Task: estimate the r2SCAN result for Ti2Ir2Cu2GaAl (#115).
Answer: mean atoms-in-molecules (AIM) charge on Ti 1.49 e, mean atoms-in-molecules (AIM) charge on Ir -2.28 e, mean atoms-in-molecules (AIM) charge on Cu -0.34 e, mean atoms-in-molecules (AIM) charge on Ga 0.34 e and mean atoms-in-molecules (AIM) charge on Al 1.91 e

Task: estimate the r2SCAN result for MoPd3Pt4 (#139).
Answer: mean atoms-in-molecules (AIM) charge on Mo 1.28 e, mean atoms-in-molecules (AIM) charge on Pd 0.02 e and mean atoms-in-molecules (AIM) charge on Pt -0.33 e

Q: What does r2SCAN give for Li2UV2S6 (#12)?
A: The mean atoms-in-molecules (AIM) charge on Li is 0.91 e, the mean atoms-in-molecules (AIM) charge on U is 2.11 e, the mean atoms-in-molecules (AIM) charge on V is 1.47 e and the mean atoms-in-molecules (AIM) charge on S is -1.14 e.

Q: What does r2SCAN give for ZrRhPdZn (#216)?
A: The mean atoms-in-molecules (AIM) charge on Zr is 1.73 e, the mean atoms-in-molecules (AIM) charge on Rh is -1.07 e, the mean atoms-in-molecules (AIM) charge on Pd is -0.87 e and the mean atoms-in-molecules (AIM) charge on Zn is 0.21 e.